MgSc2MoO6 (P1, No. 1) by r2SCAN+U and HSE06 → centre of the most intense infrared absorption band 445 cm⁻¹, highest infrared intensity among the vibrational modes 1538 km/mol, total intensity of the IR-active modes 10543 km/mol, maximum polar LO phonon wavenumber 758 cm⁻¹
KInGe2O6 (C2/c) by r²SCAN → centre of the most intense infrared absorption band 717 cm⁻¹, highest infrared intensity among the vibrational modes 1052 km/mol, total intensity of the IR-active modes 5880 km/mol, maximum polar LO phonon wavenumber 903 cm⁻¹
TlFe2S3 (P2_1/m, No. 11) by r2SCAN and HSE06 → centre of the most intense infrared absorption band 321 cm⁻¹, highest infrared intensity among the vibrational modes 532 km/mol, total intensity of the IR-active modes 1096 km/mol, maximum polar LO phonon wavenumber 408 cm⁻¹
LiCrSi2O6 (C2/c, No. 15) by r2SCAN+U and HSE06 → centre of the most intense infrared absorption band 863 cm⁻¹, highest infrared intensity among the vibrational modes 1513 km/mol, total intensity of the IR-active modes 8315 km/mol, maximum polar LO phonon wavenumber 1201 cm⁻¹
OsGa2 (Fddd, No. 70) by r²SCAN → centre of the most intense infrared absorption band 138 cm⁻¹, highest infrared intensity among the vibrational modes 497 km/mol, total intensity of the IR-active modes 1528 km/mol, maximum polar LO phonon wavenumber 284 cm⁻¹
CaV2O4 (P2_1/c, No. 14) by r2SCAN+U and HSE06 → centre of the most intense infrared absorption band 442 cm⁻¹, highest infrared intensity among the vibrational modes 1044 km/mol, total intensity of the IR-active modes 6159 km/mol, maximum polar LO phonon wavenumber 728 cm⁻¹
silver tetraiodomercurate (P-42m, No. 111) by r2SCAN+rVV10 and r2SCAN → centre of the most intense infrared absorption band 105 cm⁻¹, highest infrared intensity among the vibrational modes 148 km/mol, total intensity of the IR-active modes 351 km/mol, maximum polar LO phonon wavenumber 129 cm⁻¹
AgRuF5 (C2/c) by r2SCAN and HSE06 → centre of the most intense infrared absorption band 598 cm⁻¹, highest infrared intensity among the vibrational modes 610 km/mol, total intensity of the IR-active modes 1907 km/mol, maximum polar LO phonon wavenumber 676 cm⁻¹
W2MoSe4S2 (P3m1, No. 156) by r2SCAN+rVV10 and r2SCAN → centre of the most intense infrared absorption band 291 cm⁻¹, highest infrared intensity among the vibrational modes 90.9 km/mol, total intensity of the IR-active modes 134 km/mol, maximum polar LO phonon wavenumber 426 cm⁻¹
Y2MoSiO8 (I-4, No. 82) by r²SCAN → centre of the most intense infrared absorption band 778 cm⁻¹, highest infrared intensity among the vibrational modes 4554 km/mol, total intensity of the IR-active modes 11688 km/mol, maximum polar LO phonon wavenumber 943 cm⁻¹
Sr5TeSe4 (I4/m) by r2SCAN+rVV10 and r2SCAN → centre of the most intense infrared absorption band 150 cm⁻¹, highest infrared intensity among the vibrational modes 547 km/mol, total intensity of the IR-active modes 1878 km/mol, maximum polar LO phonon wavenumber 200 cm⁻¹
Y2CrVO8 (F222, No. 22) by r2SCAN+U and HSE06 → centre of the most intense infrared absorption band 754 cm⁻¹, highest infrared intensity among the vibrational modes 2475 km/mol, total intensity of the IR-active modes 11860 km/mol, maximum polar LO phonon wavenumber 963 cm⁻¹
Na2SrV4O12 (P4/nbm, No. 125) by r²SCAN → centre of the most intense infrared absorption band 791 cm⁻¹, highest infrared intensity among the vibrational modes 7577 km/mol, total intensity of the IR-active modes 13791 km/mol, maximum polar LO phonon wavenumber 1014 cm⁻¹
K2P3 (Fmmm, No. 69) by r2SCAN+rVV10 and r2SCAN → centre of the most intense infrared absorption band 131 cm⁻¹, highest infrared intensity among the vibrational modes 115 km/mol, total intensity of the IR-active modes 511 km/mol, maximum polar LO phonon wavenumber 505 cm⁻¹
Rb3PbCl5 (Pnma, No. 62) by r2SCAN+rVV10 and r2SCAN → centre of the most intense infrared absorption band 116 cm⁻¹, highest infrared intensity among the vibrational modes 113 km/mol, total intensity of the IR-active modes 1085 km/mol, maximum polar LO phonon wavenumber 225 cm⁻¹
BaAg2TiF8 (P2/m, No. 10) by r²SCAN → centre of the most intense infrared absorption band 554 cm⁻¹, highest infrared intensity among the vibrational modes 1034 km/mol, total intensity of the IR-active modes 4074 km/mol, maximum polar LO phonon wavenumber 644 cm⁻¹